DFT results

IrRhZnSi [F-43m], (110) surface, 10.4 Å film
functional: DFT (r2SCAN)
mean distance to the closest neighbouring atom: 2.493 angstrom
slab thickness between the outermost nuclei: 9.245 angstrom
separation of the closest pair of atoms: 2.401 angstrom

Pt5Ni [Cmmm, orthorhombic], (010) surface plane, 11.6 Å film
functional: DFT-PBEsol
mean distance to the closest neighbouring atom: 2.664 angstrom
slab thickness between the outermost nuclei: 9.461 angstrom
separation of the closest pair of atoms: 2.644 angstrom

Pt7ZnSi2 [I4/mmm, tetragonal], (100) surface plane, 7.9 Å film
functional: DFT (r2SCAN)
mean distance to the closest neighbouring atom: 2.471 angstrom
slab thickness between the outermost nuclei: 5.977 angstrom
separation of the closest pair of atoms: 2.349 angstrom

LaNiCuAl2 [P4/nmm, tetragonal], (100) surface plane, 6.3 Å film
functional: DFT (r2SCAN)
mean distance to the closest neighbouring atom: 2.540 angstrom
slab thickness between the outermost nuclei: 4.424 angstrom
separation of the closest pair of atoms: 2.298 angstrom

CuAuO2 [P6_3/mmc, hexagonal], (10-10) surface plane, 7.7 Å film
functional: DFT (r2SCAN)
mean distance to the closest neighbouring atom: 1.929 angstrom
slab thickness between the outermost nuclei: 6.853 angstrom
separation of the closest pair of atoms: 1.900 angstrom

Sc2BiSbTe6 [Cm, monoclinic], isolated sheet, 2 layers
functional: HSE06+D3
mean distance to the closest neighbouring atom: 2.907 angstrom
out-of-plane distance between the outermost atoms: 17.61 angstrom
average spacing between adjacent layers: 10.38 angstrom

HfNiGe [Pnma], (100) surface, 12.9 Å film
functional: DFT (r2SCAN)
mean distance to the closest neighbouring atom: 2.473 angstrom
slab thickness between the outermost nuclei: 12.63 angstrom
separation of the closest pair of atoms: 2.306 angstrom

ScTaS4 [P2/m, monoclinic], isolated sheet, 3 layers
functional: HSE06+D3
mean distance to the closest neighbouring atom: 2.450 angstrom
out-of-plane distance between the outermost atoms: 14.76 angstrom
average spacing between adjacent layers: 5.945 angstrom

Ca2Au3Zn6 [P-62m], (10-10) surface, 13.2 Å film
functional: DFT (r2SCAN)
mean distance to the closest neighbouring atom: 2.642 angstrom
slab thickness between the outermost nuclei: 11.79 angstrom
separation of the closest pair of atoms: 2.502 angstrom

Ir2NiGe4 [C2/m], (110) surface, 10.1 Å film
functional: DFT (r2SCAN)
mean distance to the closest neighbouring atom: 2.359 angstrom
slab thickness between the outermost nuclei: 9.066 angstrom
separation of the closest pair of atoms: 2.301 angstrom

ordered Sb2Se1.5Te1.5 [Cm, monoclinic], isolated sheet, 2 layers
functional: r²SCAN+D3(BJ)
mean distance to the closest neighbouring atom: 2.909 angstrom
out-of-plane distance between the outermost atoms: 17.21 angstrom
average spacing between adjacent layers: 10.08 angstrom

ordered In0.75Ga0.25N [R-3m, rhombohedral], (11-20) surface plane, 4.8 Å film
functional: DFT (r2SCAN)
mean distance to the closest neighbouring atom: 2.198 angstrom
slab thickness between the outermost nuclei: 3.313 angstrom
separation of the closest pair of atoms: 2.058 angstrom

CrMn2Al [P4/mmm, tetragonal], (110) surface plane, 4.0 Å film
functional: DFT-PBEsol
remark: doubtful
mean distance to the closest neighbouring atom: 2.385 angstrom
slab thickness between the outermost nuclei: 2.861 angstrom
separation of the closest pair of atoms: 2.332 angstrom

MgZn4Se4Te [Imm2, orthorhombic], (010) surface plane, 4.1 Å film
functional: hybrid DFT (HSE06)
mean distance to the closest neighbouring atom: 2.420 angstrom
slab thickness between the outermost nuclei: 2.759 angstrom
separation of the closest pair of atoms: 2.373 angstrom

Sc2PtPd, (110)-oriented slab, about 9 Å thick, with Li for the outermost Pd
functional: DFT-PBEsol
mean distance to the closest neighbouring atom: 2.720 angstrom
out-of-plane distance between the outermost atoms: 7.193 angstrom
distance from a substituent to the closest unsubstituted atom of the slab: 2.900 angstrom

cadmium selenate (CdSeO4) [Pmn2_1, orthorhombic], (100) surface plane, 9.9 Å film
functional: DFT (r2SCAN)
mean distance to the closest neighbouring atom: 1.752 angstrom
slab thickness between the outermost nuclei: 9.204 angstrom
separation of the closest pair of atoms: 1.641 angstrom

Cs2HgClBr3 [Immm], (100) surface, 8.2 Å film
functional: hybrid DFT (HSE06)
mean distance to the closest neighbouring atom: 2.952 angstrom
slab thickness between the outermost nuclei: 6.012 angstrom
separation of the closest pair of atoms: 2.594 angstrom

RhCoNiAl3 [P3m1], (11-20) surface, 6.1 Å film
functional: DFT-PBEsol
mean distance to the closest neighbouring atom: 2.449 angstrom
slab thickness between the outermost nuclei: 4.340 angstrom
separation of the closest pair of atoms: 2.387 angstrom

Sr6Pt2Pd [P-31m, trigonal], (11-20) surface plane, 11.0 Å film
functional: DFT (r2SCAN)
mean distance to the closest neighbouring atom: 2.957 angstrom
slab thickness between the outermost nuclei: 9.748 angstrom
separation of the closest pair of atoms: 2.889 angstrom

Ti5IrGa2 [I4/mmm, tetragonal], (100) surface plane, 11.3 Å film
functional: DFT (r2SCAN)
mean distance to the closest neighbouring atom: 2.651 angstrom
slab thickness between the outermost nuclei: 9.731 angstrom
separation of the closest pair of atoms: 2.495 angstrom